Simulation summary

monoclinic HfO$_{2}$(-111) hydroxylated to 2.3 OH/nm² at terminal sites and 2.3 OH/nm² at bridging sites, reaction O-H* + Hf(NEtMe)4 → O-Hf(NEtMe)3* + HNEtMe (Hf(NEtMe)4 = tetrakis(ethylmethylamido)hafnium), supercell area 1.31 nm², p$_{gas}$ = 10 Pa | transition-state theory on r²SCAN+rVV10 (remark: this method missed its lab check on sticking probabilities) | Arrhenius activation energy of the reaction from the adsorbed state at 250 °C 0.13 eV | log10(A / s⁻¹) for the reaction from the adsorbed state at 250 °C 12.2 | common logarithm of the forward reaction rate coefficient (per second, from the adsorbed state) at 250 °C 11.0 | log10(k$_{rev}$/s⁻¹) at 250 °C 4.7 | log10 of the reaction probability at 250 °C 0.0